With LAK on r2SCAN geometries, we obtain for an In atom (bonded to 5 O; 2.50 Å from the defect) (the lower in coupling of 2 such) at an O vacancy holding two H (charge +2; as one H on metal and a hydroxyl; the missing O was bonded to 2 In and 1 Zn; nearest metals In at 2.1 Å, Zn at 2.1 Å, In at 2.2 Å, Ga at 2.9 Å and Zn at 3.4 Å) in amorphous InGaZnO4 (cooled at 3 K/ps) (remark: such values missed their lab check, which had only other elements; a learned potential made the glass) a quadrupole coupling constant C_Q of ¹¹⁵In of 350 MHz.